Simulation summary

With rev-vdW-DF2, we obtain for Cu4Al in C2/m, monoclinic (remark: doubtful: it includes the strain energy of another functional's geometry) a formation energy of -0.15 eV per atom.
With DFT-PBEsol, we obtain for NbMo4Pt2Al in P-4m2, tetragonal a formation energy of -0.24 eV per atom.
With rSCAN, we obtain for ScSbSe in P4/nmm, tetragonal a formation energy of -1.24 eV per atom.
Calculations on NbMoSe3Te in P3m1 with vdW-DF2 yield a formation energy of -0.56 eV per atom.
Calculations on In2Ga3NAs4 in R3m, rhombohedral with DFT-r2SCAN yield a formation energy of -0.29 eV per atom.
Calculations on CuC4N3 in Ima2, orthorhombic with GAM (remark: doubtful: it includes the strain energy of another functional's geometry) yield a formation energy of 0.34 eV per atom.
With RPA@PBEsol, we obtain for Fe2Zn2Ge in P-3m1, trigonal (remark: doubtful: it includes the strain energy of another functional's geometry) a formation energy of 0.02 eV per atom.
Calculations on TaIr2Ga in P4/mmm, tetragonal with DFT-HSE06 (remark: doubtful: it includes the strain energy of another functional's geometry) yield a formation energy of -0.75 eV per atom.
Calculations on Pb6SiO8 in F-43m, cubic with r2SCAN+rVV10 yield a formation energy of -1.63 eV per atom.
Calculations on In3GaP2Sb2 in C2, monoclinic with PBEsol+D3(BJ) (remark: doubtful: it includes the strain energy of another functional's geometry) yield a formation energy of -0.08 eV per atom.
Calculations on W2CGe in R3m with r2SCAN+SOC yield a formation energy of 0.26 eV per atom.
Calculations on Rb4HI3 in Pm-3m, cubic with DFT-r2SCAN yield a formation energy of -1.39 eV per atom.